compound  symmetry  method  remark  structural energy difference relative to the Cmc21 form [meV atom⁻¹]
SiSe  P6₃mc, hexagonal  r2SCAN meta-GGA  doubtful: it includes the strain energy of another functional's geometry  644.6